Calculated properties

* one adsorbed Os atom on the bare (110) surface of RuAl: transition-state theory on rev-vdW-DF2 (remark: the same calculation in r2SCAN+rVV10 missed its lab check on barriers) surface-diffusion hop rate per path, lowest-barrier direction, 25 °C 5.9e-07 s⁻¹, surface-diffusion hop rate per path, lowest-barrier direction, 100 °C 0.0031 s⁻¹, surface-diffusion hop rate per path, lowest-barrier direction, 250 °C 55 s⁻¹, surface-diffusion hop rate per path, lowest-barrier direction, 400 °C 12000 s⁻¹
* low-cristobalite SiO<sub>2</sub> (101) facet terminated by single silanols at 4.9/nm², C atom (in C8H21N2Sn; bonded to 3 H and C; one of 3 alike) of the adsorbed product of the step O-H* + Sn(tBu)(NMe2)3 → O-Sn(tBu)(NMe2)2* + HNMe2, adsorbed at an areal density of 0.61/nm²: r²SCAN ΔSCF on r²SCAN+rVV10 geometries (remark: its lab check passed, but had no case like this; the product may have lower forms) BE(C 1s) relative to E<sub>vac</sub> of the surface prior to adsorption (single-line experimental calibration) 290.56 eV
* amorphous In-Ga oxide (In:Ga = 3:1), O atom (bonded to 4 In at 2.15 to 2.35 Å), defect-free, quenched sample 5: HSE06 on r²SCAN geometries (remark: such values missed their lab check; a learned potential made the glass) nuclear quadrupole coupling constant C_Q of ¹⁷O 1.99 MHz
* Sb in place of one Ti atom in the top plane of the Si/Ti-terminated C54-TiSi2(131) surface, axes a < b < c: BEEF-vdW on rescaled rev-vdW-DF2 geometries (remark: the same calculation in rev-vdW-DF2 missed its lab check on pure metals; metastable, as the impurity lies lower away from the site) ΔE<sub>sub</sub> (Sb from SbH<sub>3</sub>(g) − 3/2 H<sub>2</sub>(g), Ti to Ti(s)) -0.03 eV, solute segregation energy (zero at the corresponding site 4.6 Å deep, negative where this site is more stable) -3.39 eV
* an O vacancy with added 2 F near the interface of monoclinic HfO2(001) on amorphous SiO2, 5.9 Å into the monoclinic HfO2 from interface 1: HSE06 (remark: one site in one model; involves a charge at which the stack's own anions bond to each other; its depth differs with its charge; this method missed its lab check) thermodynamic transition level ε(+2/+1) referenced to the valence band maximum of monoclinic HfO<sub>2</sub> 1.29 eV
* the transition state of the gas-phase ligand exchange SiHCl(CH3)2 + AlH3 → SiH2ClCH3 + AlH2(CH3), singlet path: ωB97X-D3(BJ) breaking Si–C bond length 2.15 Å, bond order (Mayer) of the Si–C bond undergoing cleavage 0.64, breaking Al–H bond length 1.65 Å, bond order (Mayer) of the Al–H bond undergoing cleavage 0.48, Si···H separation in the nascent bond 1.69 Å, Mayer bond order of the forming Si-H bond 0.42
* a Si dangling bond (backed by two O and one Si) near the interface of SiO2 on Si0.75Ge0.25(110) strained to Si, 1.4 Å into the amorphous SiO2 from interface 1, total charge 0, reaction: Si• + H2S → Si-SH + H: HSE06 (remark: one path at one site in one model; the bonds that change differ from those named; the released atom ends up bonded, not free; an end point may not be fully relaxed; the path dips below its start; not checked against measurements) initial-state energy, E<sub>IS</sub>, with the lone neutral dangling bond and H<sub>2</sub>S in the gas phase as the energy zero 0.83 eV
* h-BN in P63/mmc, Be on B's site next to C on N's site, at the measured lattice, charge 0, spin 1, about C2v symmetry, nucleus: N with 2 B at 1.41 to 1.42 Å and 1 Be at 1.51 Å, 2.75 Å from the atom with the most spin, mean of 2 alike: PBEsol on HSE06 geometries (remark: the ground state is unsure) ¹⁴N isotropic hyperfine coupling constant 2.85 MHz, nitrogen-14 anisotropic hyperfine parameter (A∥ − a)/2 1.42 MHz, C<sub>Q</sub>(¹⁴N) -1.72 MHz, N↑ − N↓ in the atom's Voronoi cell 0.053 electrons
* rutile GeO$_{2}$ (P42/mnm) with a 4.17% Ce fraction on the Ge sublattice (1.5×10²¹ cm⁻³), periodic charge-neutral dopants, lattice of the undoped crystal from r2SCAN, site point group mmm, no spin-orbit coupling: r2SCAN (remark: not checked against measurements; another form is close in energy, and other methods may prefer it) impurity potential seen by electrons 1.54 eV from E<sub>C</sub> at a crystal momentum transfer of 0.73 Å⁻¹ (rms matrix element × V<sub>cell</sub>) 6 eV Å³
* inward diffusion of N at the Pt(111) surface, the most weakly bound atom of an adsorbed layer of 10.6 N atoms/nm² (5 per cell), with the others left on the surface, from its most stable site up to 2.15 Å deep to that 2.15 to 4.3 Å deep: r²SCAN+rVV10 on rescaled rev-vdW-DF2 geometries (remark: not checked against measurements) overall electronic energy barrier (w/o ZPVE) 1.23 eV
* hexagonal lanthanum oxide in P-3m1, aluminum–nitrogen complex (Al<sub>La</sub>–N<sub>O</sub>), charge 0, spin 1/2, on the O site with 6 La at a mean 2.73 Å, about Cs symmetry, nucleus: O with 4 La at 2.36 to 2.48 Å, 4.75 Å from the atom with the most spin: HSE06 (remark: this charge is never the stable one) p-orbital spin population in the atom's PAW sphere 0.016 electrons
* anatase TiO2 (I41/amd) with Cl on 1.56% of the O sites (9.1×10²⁰ cm⁻³), periodic array of neutral dopants, at the undoped r2SCAN lattice, site symmetry m, no spin-orbit coupling: LAK on r²SCAN geometries (remark: the same calculation in HSE06 missed its lab check; another form is close in energy, and other methods may prefer it) Fermi energy referenced to the VBM 3.137 eV, conduction-electron optical mass m<sub>opt</sub> 0.969 mₑ, unscreened Drude plasma energy 1.14 eV